Simulation summary

Within PBE0, InAl(PO4)2 [C2/m] is found to have a theoretical minimum direct band gap of 6.14 eV and a density ρ of 4.21 g/cm3.

Zn2Al2Se5 [C2] was studied in HSEsol, where its theoretical minimum direct band gap equals 2.97 eV, its density ρ equals 4.58 g/cm3 and its decomposition energy ΔEd (compound minus competing phases) equals 18 meV atom⁻¹.

BaPb2F6 [I4/mmm] was studied in HSE06, where its theoretical minimum direct band gap equals 6.08 eV, its density ρ equals 6.70 g/cm3 and its decomposition energy ΔEd (compound minus competing phases) equals 5 meV atom⁻¹.

Within HSE06, beta-SeO2 [Pmc21] is found to have a theoretical minimum direct band gap of 5.45 eV and a theoretical band gap with SOC of 5.17 eV.

Within HSE06, BAs3N [P1] is found to have a theoretical minimum direct band gap of 2.05 eV and a theoretical band gap with SOC of 2.00 eV.

Within HSE06, BaSr(O2)2 [C2/m] is found to have a theoretical minimum direct band gap of 4.71 eV.

Within HSE06, Mn4(OH)9F7·H2O [P1] is found to have a theoretical minimum direct band gap of 2.69 eV.

Within HSE06, KBaWN3 [Cmce] is found to have a theoretical minimum direct band gap of 3.10 eV, a theoretical band gap with SOC of 3.03 eV, a density ρ of 5.54 g/cm3 and a decomposition energy ΔEd (compound minus competing phases) of -98 meV atom⁻¹.

neodymium dioxymonocarbonate [Cmcm] was studied in HSE06 (remark: 4f levels left out), where its theoretical minimum direct band gap equals 5.54 eV.

TlRhO2(OH)2 [C2/c] was studied in HSE06, where its theoretical minimum direct band gap equals 2.59 eV.

Within HSE06, Ga3Al5O12 [Cm] is found to have a theoretical minimum direct band gap of 5.51 eV and a theoretical band gap with SOC of 5.40 eV.

Cu2ScInO4 [P-3m1] was studied in HSE06, where its theoretical minimum direct band gap equals 3.11 eV, its theoretical band gap with SOC equals 2.12 eV, its density ρ equals 5.50 g/cm3 and its decomposition energy ΔEd (compound minus competing phases) equals 3 meV atom⁻¹.